AuCuAl (F$\bar{4}$3m) by SevenNet-0 (machine-learned potential) => elastic stiffness c11 107.2 GPa, elastic stiffness c12 120.3 GPa, elastic stiffness c44 -3.88 GPa
AuAg$_{2}$Sn (P$\bar{6}$m2) by PET-OMat-S (machine-learned potential) => elastic stiffness c11 84.15 GPa, elastic stiffness c12 91.02 GPa, elastic stiffness c13 51.18 GPa, elastic stiffness c33 129.5 GPa, elastic stiffness c44 5.92 GPa